Simulation summary

r2SCAN shifted to the HSE06 gap predicts that Ca3Ta4O12F2 (R-3m) has a static refractive index n(0) of 1.96, a high-frequency dielectric constant of 3.83, a n at 589 nm of 2.00, a long-wavelength birefringence of 0.051, a birefringence Δn at 589 nm of 0.058 and an Abbe number of 31.
r2SCAN+U shifted to the HSE06 gap predicts that TaNbVO6 (P-31c) has a static refractive index n(0) of 2.75, a high-frequency dielectric constant of 7.58, a n at 589 nm of 2.68, a long-wavelength birefringence of 0.171, a birefringence Δn at 589 nm of 0.430 and an E_onset (direct absorption, α = 1/μm) of 1.56 eV.
r2SCAN+rVV10 shifted to the HSE06 gap gives In₂ZrS₃ (P2₁/m, No. 11) a static refractive index n(0) of 3.62, a high-frequency dielectric constant of 13.1, a n at 589 nm of 3.88, a long-wavelength birefringence of 0.298, a birefringence Δn at 589 nm of 0.536 and an E_onset (direct absorption, α = 1/μm) of 0.55 eV.
r2SCAN+U shifted to the HSE06 gap predicts that LiNiOF2 (P21/c) has a static refractive index n(0) of 1.63, a high-frequency dielectric constant of 2.66, a n at 589 nm of 1.65, a long-wavelength birefringence of 0.098, a birefringence Δn at 589 nm of 0.108 and an Abbe number of 43.
r2SCAN+rVV10 shifted to the HSE06 gap predicts that C24H34N2O10 (P-1) has a static refractive index n(0) of 1.66, a high-frequency dielectric constant of 2.77, a n at 589 nm of 1.70, a long-wavelength birefringence of 0.180, a birefringence Δn at 589 nm of 0.219 and an Abbe number of 24.
r2SCAN+rVV10 shifted to the HSE06 gap predicts that Cs₅BiO (Immm, No. 71) has a static refractive index n(0) of 2.60, a high-frequency dielectric constant of 6.75, a n at 589 nm of 2.95, a long-wavelength birefringence of 0.085, a birefringence Δn at 589 nm of 1.000 and an E_onset (direct absorption, α = 1/μm) of 1.04 eV.
r2SCAN shifted to the HSE06 gap predicts that La₃FeWO₆S₃ (P6₃/m, No. 176) has a static refractive index n(0) of 2.60, a high-frequency dielectric constant of 6.75, a n at 589 nm of 3.65, a long-wavelength birefringence of 0.329, a birefringence Δn at 589 nm of 2.115 and an E_onset (direct absorption, α = 1/μm) of 2.08 eV.
r2SCAN+rVV10 shifted to the HSE06 gap predicts that Tl₂MgUSe₄ (P2/m, No. 10) has a static refractive index n(0) of 2.71, a high-frequency dielectric constant of 7.33, a n at 589 nm of 3.03, a long-wavelength birefringence of 0.140, a birefringence Δn at 589 nm of 0.169 and an E_onset (direct absorption, α = 1/μm) of 2.15 eV.
r2SCAN+rVV10 shifted to the HSE06 gap predicts that C12H14N2O8S2 (P21/c) has a static refractive index n(0) of 1.69, a high-frequency dielectric constant of 2.86, a n at 589 nm of 1.72, a long-wavelength birefringence of 0.199, a birefringence Δn at 589 nm of 0.218 and an Abbe number of 36.
r2SCAN+rVV10 shifted to the HSE06 gap predicts that gallium(III) chloride (GaCl₃) (C2/m, No. 12) has a static refractive index n(0) of 1.70, a high-frequency dielectric constant of 2.88, a n at 589 nm of 1.72, a long-wavelength birefringence of 0.073, a birefringence Δn at 589 nm of 0.078 and an Abbe number of 40.
r2SCAN shifted to the HSE06 gap predicts that Na₂Li₂TiS₄ (I4̄2m, No. 121) has a static refractive index n(0) of 1.94, a high-frequency dielectric constant of 3.77, a n at 589 nm of 2.03, a long-wavelength birefringence of 0.040, a birefringence Δn at 589 nm of 0.049 and an Abbe number of 14.
r2SCAN shifted to the HSE06 gap predicts that CaCuW₂O₈ (P1̄, No. 2) has a static refractive index n(0) of 2.05, a high-frequency dielectric constant of 4.20, a n at 589 nm of 2.10, a long-wavelength birefringence of 0.222, a birefringence Δn at 589 nm of 0.254 and an Abbe number of 25.
r2SCAN+rVV10 shifted to the HSE06 gap gives CsP (P2₁2₁2₁, No. 19) a static refractive index n(0) of 2.52, a high-frequency dielectric constant of 6.36, a n at 589 nm of 2.83, a long-wavelength birefringence of 0.425, a birefringence Δn at 589 nm of 0.296 and an E_onset (direct absorption, α = 1/μm) of 1.77 eV.
r2SCAN+U shifted to the HSE06 gap gives Ca₂Cr(PO₄)₂·2H₂O (P1̄, No. 2) a static refractive index n(0) of 1.64, a high-frequency dielectric constant of 2.68, a n at 589 nm of 1.65, a long-wavelength birefringence of 0.032, a birefringence Δn at 589 nm of 0.032 and an Abbe number of 76.
r2SCAN+U shifted to the HSE06 gap gives MgCr₂O₆ (C2/m, No. 12) a static refractive index n(0) of 2.15, a high-frequency dielectric constant of 4.63, a n at 589 nm of 2.28, a long-wavelength birefringence of 0.163, a birefringence Δn at 589 nm of 0.195 and an Abbe number of 9.6.
r2SCAN+U shifted to the HSE06 gap gives KFe₂Mo₂O₁₀H₃ (C2/m, No. 12) a static refractive index n(0) of 1.96, a high-frequency dielectric constant of 3.85, a n at 589 nm of 2.03, a long-wavelength birefringence of 0.104, a birefringence Δn at 589 nm of 0.120 and an E_onset (direct absorption, α = 1/μm) of 2.83 eV.
r2SCAN shifted to the HSE06 gap predicts that LaY₁₅O₂₄ (C2, No. 5) has a static refractive index n(0) of 1.89, a high-frequency dielectric constant of 3.58, a n at 589 nm of 1.92, a long-wavelength birefringence of 0.002, a birefringence Δn at 589 nm of 0.002 and an Abbe number of 43.
r2SCAN+rVV10 shifted to the HSE06 gap gives C₇H₁₄ClN₁₀O₆Sm (P1̄, No. 2) a static refractive index n(0) of 1.70, a high-frequency dielectric constant of 2.87, a n at 589 nm of 1.72, a long-wavelength birefringence of 0.202, a birefringence Δn at 589 nm of 0.217 and an Abbe number of 43.
r2SCAN+rVV10 shifted to the HSE06 gap predicts that Cs3RbOCl2 (Immm) has a static refractive index n(0) of 1.63, a high-frequency dielectric constant of 2.65, a n at 589 nm of 1.66, a long-wavelength birefringence of 0.081, a birefringence Δn at 589 nm of 0.103 and an E_onset (direct absorption, α = 1/μm) of 3.40 eV.
r2SCAN+rVV10 shifted to the HSE06 gap gives Cs3HI2 (P-3m1) a static refractive index n(0) of 1.71, a high-frequency dielectric constant of 2.91, a n at 589 nm of 1.75, a long-wavelength birefringence of 0.018, a birefringence Δn at 589 nm of 0.021 and an Abbe number of 24.
r2SCAN+rVV10 shifted to the HSE06 gap gives C₁₆H₉NO₂S (P1̄, No. 2) a static refractive index n(0) of 1.96, a high-frequency dielectric constant of 3.84, a n at 589 nm of 2.10, a long-wavelength birefringence of 0.725, a birefringence Δn at 589 nm of 0.954 and an E_onset (direct absorption, α = 1/μm) of 3.06 eV.
r2SCAN+rVV10 shifted to the HSE06 gap predicts that TlOsBr₆ (C2/c, No. 15) has a static refractive index n(0) of 2.80, a high-frequency dielectric constant of 7.87, a n at 589 nm of 2.35, a long-wavelength birefringence of 0.123, a birefringence Δn at 589 nm of 0.417 and an E_onset (direct absorption, α = 1/μm) of 1.24 eV.
r2SCAN shifted to the HSE06 gap gives Ho3GaS6 (Cmc21) a static refractive index n(0) of 2.43, a high-frequency dielectric constant of 5.90, a n at 589 nm of 2.55, a long-wavelength birefringence of 0.051, a birefringence Δn at 589 nm of 0.059 and an Abbe number of 15.
r2SCAN+rVV10 shifted to the HSE06 gap gives Tl₂CdBr₃F (Immm, No. 71) a static refractive index n(0) of 2.10, a high-frequency dielectric constant of 4.42, a n at 589 nm of 2.19, a long-wavelength birefringence of 0.102, a birefringence Δn at 589 nm of 0.115 and an Abbe number of 17.
r2SCAN+rVV10 shifted to the HSE06 gap gives Na₃Nd₂SmTe₆ (C2/m, No. 12) a static refractive index n(0) of 2.65, a high-frequency dielectric constant of 7.01, a n at 589 nm of 3.05, a long-wavelength birefringence of 0.173, a birefringence Δn at 589 nm of 0.327 and an E_onset (direct absorption, α = 1/μm) of 2.68 eV.
r2SCAN+rVV10 shifted to the HSE06 gap predicts that KTcBr₅ (P1̄, No. 2) has a static refractive index n(0) of 2.31, a high-frequency dielectric constant of 5.32, a n at 589 nm of 2.77, a long-wavelength birefringence of 0.044, a birefringence Δn at 589 nm of 0.261 and an E_onset (direct absorption, α = 1/μm) of 2.12 eV.
r2SCAN shifted to the HSE06 gap gives RaGeTeO₆ (P6̄c2, No. 188) a static refractive index n(0) of 1.80, a high-frequency dielectric constant of 3.23, a n at 589 nm of 1.82, a long-wavelength birefringence of 0.019, a birefringence Δn at 589 nm of 0.021 and an Abbe number of 48.
r2SCAN shifted to the HSE06 gap predicts that Sr(AsF₆)(BF₄) (Pnma, No. 62) has a static refractive index n(0) of 1.38, a high-frequency dielectric constant of 1.92, a n at 589 nm of 1.39, a long-wavelength birefringence of 0.002, a birefringence Δn at 589 nm of 0.002 and an Abbe number of 120.
r2SCAN shifted to the HSE06 gap predicts that SrTiF₆·2H₂O (P2₁/c, No. 14) has a static refractive index n(0) of 1.50, a high-frequency dielectric constant of 2.26, a n at 589 nm of 1.52, a long-wavelength birefringence of 0.014, a birefringence Δn at 589 nm of 0.015 and an Abbe number of 58.
r2SCAN+rVV10 shifted to the HSE06 gap gives SrCaMgSbP (Cmc21) a static refractive index n(0) of 2.83, a high-frequency dielectric constant of 8.02, a n at 589 nm of 3.35, a long-wavelength birefringence of 0.043, a birefringence Δn at 589 nm of 0.195 and an E_onset (direct absorption, α = 1/μm) of 1.66 eV.
Experimentally, Ba(ClO3)2·H2O (C2/c) has a refractive index of 1.577 (monoclinic, anisotropic crystal). r2SCAN shifted to the HSE06 gap predicts that Ba(ClO₃)₂·H₂O (C2/c, No. 15) has a static refractive index n(0) of 1.65, a high-frequency dielectric constant of 2.71, a n at 589 nm of 1.66, a long-wavelength birefringence of 0.099, a birefringence Δn at 589 nm of 0.104 and an Abbe number of 59.
r2SCAN+rVV10 shifted to the HSE06 gap predicts that TiC5H5Cl3 (P21/m) has a static refractive index n(0) of 1.86, a high-frequency dielectric constant of 3.47, a n at 589 nm of 1.92, a long-wavelength birefringence of 0.016, a birefringence Δn at 589 nm of 0.022 and an Abbe number of 18.